formula; theory; remark; result
I41/amd WB(001) on Pa-3 MgSe2(100); r²SCAN+rVV10; this method failed a lab check: work of separation; interfacial work of separation 1.36 J/m²
Ra(110) (Im-3m)/AgI(110) (F-43m); r²SCAN+rVV10; this method failed a lab check: work of separation; interfacial work of separation 1.17 J/m²
Fm-3m Pt(111) on R-3m Bi3Se4(0001); r²SCAN+rVV10; -; "interfacial work of separation 1.87 J/m²; minimum interfacial distance 2.45 Å; ΔΦ (Pt relative to Bi3Se4) 1.09 eV"
ZrIr3(110) (Pm-3m)/V3Sb(110) (Pm-3n); r²SCAN+rVV10; -; "interfacial work of separation 7.16 J/m²; minimum interfacial distance 2.30 Å; ΔΦ (ZrIr3 relative to V3Sb) 0.87 eV"